First-principles data

* K3Ce2PaSe6 in No. 12: DFT-HSE06 calculated band gap Eg 0.00 eV
* TlMnCl3 in No. 62: DFT-HSE06 calculated band gap Eg 5.24 eV
* CsLaSeS in R3m: DFT-HSE06 calculated band gap Eg 3.03 eV
* HfFe6P4 in P-6m2: DFT-r2SCAN calculated band gap Eg 0.00 eV
* Rb2LaPuO6 in No. 225: DFT-HSE06 calculated band gap Eg 3.26 eV
* CdI2-type TiCl2: DFT-HSE06 calculated band gap Eg 2.61 eV
* C12H10CdN2O8 in No. 13: r2SCAN+rVV10 calculated band gap Eg 2.68 eV
* TiCr5Ga2 in No. 115: DFT-HSE06 calculated band gap Eg 0.00 eV
* Sr2PdBi2 in No. 12: DFT-HSE06 calculated band gap Eg 0.00 eV
* NiAs-type ZrTe in P63/mmc: DFT-HSE06 calculated band gap Eg 0.00 eV
* YbCmTe3 in No. 63: r2SCAN+rVV10 calculated band gap Eg 0.00 eV
* ordered In0.5Al0.5Sb in No. 122: r2SCAN+rVV10 calculated band gap Eg 1.09 eV
* CaPd6Sn6 in Immm: DFT-r2SCAN calculated band gap Eg 0.00 eV
* Re2Co21B6 in No. 225: DFT-r2SCAN calculated band gap Eg 0.00 eV
* Ag2FeF5 in No. 71: DFT-HSE06 calculated band gap Eg 3.41 eV
* C10H12Br10S8 in No. 2: r2SCAN+rVV10 calculated band gap Eg 1.33 eV